Simulation summary

- CoNi2RhAl4 in Pmmm: hybrid DFT (HSE06) (remark: without LO-TO splitting) highest zone-center phonon frequency 418 cm⁻¹